DFT results

| formula | space group | method | result |
|---|---|---|---|
| YHfF<sub>7</sub> | No. 4 | DFT (r2SCAN) | n(Y 4d) per atom summed over filled states 0.9; occupied Y 4d band centre relative to the VBM -2.41 eV; n(Hf 5d) per atom summed over filled states 1.4; occupied Hf 5d band centre relative to the VBM -2.81 eV; n(F 2p) per atom summed over filled states 5.6; occupied F 2p band centre relative to the VBM -1.68 eV |
| ScZn | Pnma | DFT (r2SCAN) | plasma frequency ω<sub>p</sub> 1.86 eV; root-mean-square Fermi velocity 1.73 ×10⁵ m/s; ρ·λ 27.9 ×10⁻¹⁶ Ω m²; ω<sub>p</sub>,min 1.59 eV; maximum plasma frequency 2.00 eV; ρλ along the most favorable axis 24.8 ×10⁻¹⁶ Ω m² |
| Mg<sub>2</sub>Zn<sub>4</sub>Ga<sub>5</sub> | No. 71 | DFT (r2SCAN) | bulk resistivity times mean free path along the axis where the product is largest 12.8 ×10⁻¹⁶ Ω m² |
| La<sub>3</sub>Mg<sub>4</sub>Ga<sub>4</sub> | No. 71 | DFT (r2SCAN) | unscreened Drude plasma energy 2.40 eV; lowest principal unscreened plasma frequency 1.58 eV; lowest-energy plasmon 12.40 eV; fraction of incident sunlight absorbed by an opaque specimen 42 %; luminous transmittance of a 10 nm thick film 15 %; hyperbolic spectral bandwidth Δ(ħω) 0.00 eV |